Simulation summary

the aqueous-phase reaction between HCl and Hf(NH₂)₃(NHHf(NH₂)₃) producing HfCl(NH₂)₃ and Hf(NH₂)₄ (undissociated molecules at 1 mol/L in pure water, no explicit solvent) was studied in ωB97M-V/SMD//B3LYP-D4 (remark: checked against only a few measurements), where its ΔG of reaction (25 °C) equals -109.9 kJ/mol and its ΔE_elec of reaction equals -104.9 kJ/mol.
H₂O + Si(OH)₂(SiH₃)₂ → Si(OH)₃(SiH₃) + SiH₄ (in water) (undissociated molecules at 1 mol/L in pure water, no explicit solvent) was studied in LC-ωPBE-D3(BJ)/SMD//B3LYP-D4 (remark: checked against only a few measurements), where its ΔG of reaction (25 °C) equals -113.1 kJ/mol.
H₂O + Si(OH)₃(CH₂CH₂SiH₃) → SiH₃(CH₂CH₃) + Si(OH)₄ (in water) (undissociated molecules at 1 mol/L in pure water, no explicit solvent) was studied in PBE0-D3(BJ)/SMD//B3LYP-D4 (remark: checked against only a few measurements), where its ΔG of reaction (25 °C) equals -102.7 kJ/mol.
SiF₄ + H₂O₂ → HF + SiF₃(OOH) (in water) (undissociated molecules at 1 mol/L in pure water, no explicit solvent) was studied in LC-ωPBE-D3(BJ)/SMD//B3LYP-D4 (remark: checked against only a few measurements; the continuum hydrates HF too weakly), where its ΔG of reaction (25 °C) equals 54.1 kJ/mol.
the aqueous reaction Si(NH2)3(NHBH2) + H2O → BH2(NH2) + Si(OH)(NH2)3 (undissociated molecules at 1 mol/L in pure water, no explicit solvent) was studied in r²SCAN-D4/SMD//B3LYP-D4 (remark: checked against only a few measurements), where its ΔG of reaction (25 °C) equals -60.0 kJ/mol.
HF + Si(OH)(NHSiH₃)₃ → SiH₃(NH₂) + SiF(OH)(NHSiH₃)₂ (in water) (undissociated molecules at 1 mol/L in pure water, no explicit solvent) was studied in PBE0-D3(BJ)/SMD//B3LYP-D4 (remark: checked against only a few measurements; the continuum hydrates HF too weakly), where its ΔG of reaction (25 °C) equals -68.6 kJ/mol.
the aqueous-phase reaction between HCl and Ti(OH)₃(OSi(OH)₃) producing Si(OH)₄ and TiCl(OH)₃ (undissociated molecules at 1 mol/L in pure water, no explicit solvent) was studied in ωB97M-V/C-PCM//B3LYP-D4 (remark: checked against only a few measurements), where its ΔG of reaction (25 °C) equals -26.6 kJ/mol.
the aqueous reaction C8H24O4Si4 (SMILES C[Si]1(C)O[Si](C)(C)O[Si](C)(C)O[Si](C)(C)O1) + H2O → Si(OH)(CH3)2(OSi(CH3)2(OSi(CH3)2(OSi(OH)(CH3)2))) (undissociated molecules at 1 mol/L in pure water, no explicit solvent) was studied in LC-ωPBE-D3(BJ)/SMD//B3LYP-D4 (remark: checked against only a few measurements), where its ΔG of reaction (25 °C) equals 32.8 kJ/mol.
Within ωB97M-V/C-PCM//B3LYP-D4, the aqueous reaction H2O + Zn(OH)(OZn(OH)(H2O)2)(H2O)2 → Zn(OH)2(H2O)2 + Zn(OH)2(H2O)2 (undissociated molecules at 1 mol/L in pure water, no explicit solvent) (remark: checked against only a few measurements) is found to have a ΔG of reaction (25 °C) of 75.9 kJ/mol.
H₂O + Si(OH)(PH₂)(SiH₃)₂ → Si(OH)₂(PH₂)(SiH₃) + SiH₄ (in water) (undissociated molecules at 1 mol/L in pure water, no explicit solvent) was studied in PBE0-D3(BJ)/SMD//B3LYP-D4 (remark: checked against only a few measurements), where its ΔG of reaction (25 °C) equals -84.5 kJ/mol.
the aqueous reaction H2O + Zr(OH)3(OSi(OH)3) → Si(OH)4 + Zr(OH)4 (undissociated molecules at 1 mol/L in pure water, no explicit solvent) was studied in LC-ωPBE-D3(BJ)/SMD//B3LYP-D4 (remark: checked against only a few measurements), where its ΔG of reaction (25 °C) equals 14.9 kJ/mol.
the aqueous-phase reaction of H₃PO₄ with Ga(OH)₂(PH₂)(H₂O) to form P(O)(OH)₂(OGa(OH)₂(H₂O)) and PH₃ (undissociated molecules at 1 mol/L in pure water, no explicit solvent) was studied in ωB97M-V/C-PCM//B3LYP-D4 (remark: checked against only a few measurements), where its ΔG of reaction (25 °C) equals -61.3 kJ/mol.
the reaction H₂SO₄ + Si(OH)₃(OSi(OH)₃) → Si(OH)₃(OS(O)₂(OH)) + Si(OH)₄ in aqueous solution (undissociated molecules at 1 mol/L in pure water, no explicit solvent) was studied in LC-ωPBE-D3(BJ)/SMD//B3LYP-D4 (remark: checked against only a few measurements), where its ΔG of reaction (25 °C) equals 14.8 kJ/mol.
Within ωB97M-V/C-PCM//B3LYP-D4, H₂O + GeH(OH)₃ → H₂ + Ge(OH)₄ (in water) (undissociated molecules at 1 mol/L in pure water, no explicit solvent) (remark: checked against only a few measurements) is found to have a ΔG of reaction (25 °C) of -23.0 kJ/mol.
B(OH)₂(NHBH₂) + H₂O → BH₂(NH₂) + B(OH)₃ (in water) (undissociated molecules at 1 mol/L in pure water, no explicit solvent) was studied in DLPNO-CCSD(T)/CBS//B3LYP-D4 plus ωB97M-V/SMD solvation (remark: checked against only a few measurements), where its ΔG of reaction (25 °C) equals -44.0 kJ/mol.
CH₃C(O)OOH + SiH(GeH₃)₂(SiH₃) → CH₃COOH + Si(OH)(GeH₃)₂(SiH₃) (in water) (undissociated molecules at 1 mol/L in pure water, no explicit solvent) was studied in DLPNO-CCSD(T)/CBS//B3LYP-D4 plus ωB97M-V/SMD solvation (remark: checked against only a few measurements), where its ΔG of reaction (25 °C) equals -406.7 kJ/mol.